Calculated properties

Be2 C3 Mo2 [P6_3/mmc] by r²SCAN -> density 6.69 g/cm³, cohesive energy 6.17 eV/atom, states at Fermi level 0.124 per eV per atom
PbGa2SiS6 [P1] by r2SCAN+rVV10 -> static dielectric constant 20
Bi4 Cs1 F13 [I-4] by r²SCAN -> volume 16 Å³/atom
H4 Sn1 Ta5 [P-4m2] by r²SCAN -> highest vibration at Γ, without the longitudinal shift 1304 cm⁻¹, lowest optical vibration 68 cm⁻¹, frequency of H in step with its own copies 1183 cm⁻¹
LuCuS2 [P3m1] by r²SCAN -> density 6.49 g/cm³, energy above competing phases -19 meV/atom, cohesive energy 5.09 eV/atom
Ca2Si [Fm-3m] by DD-r2SCANH -> excess of the least direct gap over the band gap by DD-r2SCANH 0.02 eV
Pb3 Tl1 [Pm-3m] by r²SCAN -> density 11.16 g/cm³, energy above competing phases 10 meV/atom, cohesive energy 2.64 eV/atom, states at Fermi level 0.59 per eV per atom
Bi1 Ga1 O3 [Pm] by r²SCAN -> electronic permittivity by r2SCAN 5.09
Cs1 H1 O4 W1 [P2_1] by r²SCAN -> density 5.81 g/cm³, energy above competing phases 93 meV/atom, cohesive energy 5.20 eV/atom
K1 Os2 Si2 [I4/mmm] by r²SCAN -> formation energy -0.1 eV/atom
strontium gallate [I-4] by a calculation of effective masses (r2SCAN on HSE06's structure, without spin-orbit coupling) -> mean hole mass 2.70 mₑ, density-of-states mass of the electrons 0.39 mₑ, electron mass in the lightest direction 0.38 mₑ, electron mass in the heaviest direction 0.41 mₑ, electrons' distance to the next band at their edge 3.67 eV, density-of-states mass of the holes 3.23 mₑ
Hg1 Pb3 [Pm-3m] by r²SCAN -> formation energy 0.0 eV/atom